We ran HSE06 on Zn2InP2 (I4/mmm) and found that its lowest optical phonon frequency at Γ (imaginary shown as negative) is -44.78 1/cm.

We ran r2SCAN+D3(BJ) on CO2 (Pa-3) (at 4 GPa) and found that its lowest optical phonon frequency at Γ (imaginary shown as negative) is 109.0 1/cm.

When tetragonal Ag8Zr (I4/mmm, tetragonal) is calculated with SevenNet-l3i5 (machine-learned potential), the lowest optical phonon frequency at Γ (imaginary shown as negative) is 68.34 1/cm.

When LuAu2 (P6/mmm) is calculated with r²SCAN, the lowest optical phonon frequency at Γ (imaginary shown as negative) is 51.15 1/cm.

We ran PET-OMat-S (machine-learned potential) on tetragonal V2PdAg (P4/mmm, tetragonal) and found that its lowest optical phonon frequency at Γ (imaginary shown as negative) is 80.84 1/cm.

We ran PET-OMat-S (machine-learned potential) on Ge7Si4C3 (R3m) and found that its lowest optical phonon frequency at Γ (imaginary shown as negative) is 44.79 1/cm.

We ran PBEsol on Cd2Mg2SSe3 (P3m1) and found that its lowest optical phonon frequency at Γ (imaginary shown as negative) is 30.97 1/cm.

When monoclinic Sr2Au2InGa5 (C2, monoclinic) is calculated with PET-OMat-S (machine-learned potential), the lowest optical phonon frequency at Γ (imaginary shown as negative) is 41.12 1/cm.

When tetragonal ZrNiGe (P4/nmm, tetragonal) is calculated with MACE-MPA-0 (machine-learned potential), the lowest optical phonon frequency at Γ (imaginary shown as negative) is 112.0 1/cm.

When tetragonal Ca2Cu3AlPb4 (P-4m2, tetragonal) is calculated with PET-OMat-S (machine-learned potential), the lowest optical phonon frequency at Γ (imaginary shown as negative) is -46.86 1/cm.

We ran MACE-MPA-0 (machine-learned potential) on Ir3Si4 (R-3m) and found that its lowest optical phonon frequency at Γ (imaginary shown as negative) is 62.51 1/cm.

When monoclinic Hg2GaAlCl4 (Cm, monoclinic) is calculated with PBEsol, the lowest optical phonon frequency at Γ (imaginary shown as negative) is 20.44 1/cm, the mean electronic dielectric constant ε_∞ is 6.214 and the orientationally averaged refractive index in the long-wavelength limit is 2.493.

When orthorhombic Y3In2N5 (Immm, orthorhombic) is calculated with PBEsol, the lowest optical phonon frequency at Γ (imaginary shown as negative) is 85.64 1/cm.

We ran r2SCAN+D3(BJ) on CSe2 (Cmce) and found that its lowest optical phonon frequency at Γ (imaginary shown as negative) is 31.42 1/cm.

When hexagonal SrPdAl (P-62m, hexagonal) is calculated with PET-OMat-S (machine-learned potential), the lowest optical phonon frequency at Γ (imaginary shown as negative) is 54.98 1/cm.

We ran PET-MAD-S 1.6 (machine-learned potential) on monoclinic IrCuS4 (P2/m, monoclinic) and found that its lowest optical phonon frequency at Γ (imaginary shown as negative) is 91.86 1/cm.

When monoclinic In3Ga2N2Sb3 (C2, monoclinic) is calculated with PET-MAD-S 1.6 (machine-learned potential), the lowest optical phonon frequency at Γ (imaginary shown as negative) is 59.97 1/cm.

We ran rVV10 on CHP5O3 (Cc) and found that its lowest optical phonon frequency at Γ (imaginary shown as negative) is 66.32 1/cm.

We ran PET-OMat-S (machine-learned potential) on rhombohedral Zr4CrN5 (R-3m, rhombohedral) and found that its lowest optical phonon frequency at Γ (imaginary shown as negative) is 100.2 1/cm.

We ran PET-OMat-S (machine-learned potential) on monoclinic Ta4Rh4As3P (Pm, monoclinic) and found that its lowest optical phonon frequency at Γ (imaginary shown as negative) is 74.86 1/cm.

When C4H12F2CuN20 (P4nc) is calculated with HSE06+D3(BJ), the lowest optical phonon frequency at Γ (imaginary shown as negative) is 40.04 1/cm.

When Ti2IrSi2 (P4/mbm) is calculated with PBEsol, the lowest optical phonon frequency at Γ (imaginary shown as negative) is 82.61 1/cm.

We ran PET-OMat-S (machine-learned potential) on orthorhombic Fe7Ni (Cmmm, orthorhombic) and found that its lowest optical phonon frequency at Γ (imaginary shown as negative) is 37.79 1/cm.

When monoclinic Cu2HgGeS2Te2 (C2, monoclinic) is calculated with PET-OMat-S (machine-learned potential), the lowest optical phonon frequency at Γ (imaginary shown as negative) is 37.55 1/cm.